- monoclinic NaLa2OsO6 (No. 14), (010) slab, O termination above O, from the bulk band edges: HSE06 CBM depth below vacuum 2.99 eV
- ilmenite-type NiMnO3, (0001) slab, Ni termination above 3 O, from the bulk band edges: HSE06 CBM depth below vacuum 3.07 eV
- rhombohedral Ba2La2CoTe2O12 (No. 148), (0001) slab, Ba termination above 3 O, from the bulk band edges: r2SCAN+U CBM depth below vacuum 1.09 eV
- triclinic Ge4SeS3 (No. 2), (1-12) slab, SeS termination above 2 S, from the bulk band edges: HSE06 CBM depth below vacuum 3.90 eV
- I-Cu2WS4 (I-42m), (001) surface, ending in 2 S over Cu2W, from the bulk band edges: HSE06 CBM depth below vacuum 3.97 eV
- orthorhombic SrSi2O5 (No. 64), (001) slab, Sr termination above 2 O, from the bulk band edges: HSE06 CBM depth below vacuum -0.38 eV
- rhombohedral Ni2ScSbO6 (No. 146), (11-20) slab, O termination above O, O and Ni2ScSb, from the bulk band edges: HSE06 CBM depth below vacuum 3.45 eV
- CaFe5O7 (Cmcm), (130) surface, ending in CaO (out of CaO3) over 2 O, 2 Fe, 2 O (out of CaO3), 2 Fe, 2 O, 2 Fe, 2 O, 2 Fe, CaO3, 2 Fe, 2 O, 2 O, 2 Fe, CaO3 and 2 Fe, from the bulk band edges: HSE06 CBM depth below vacuum 2.54 eV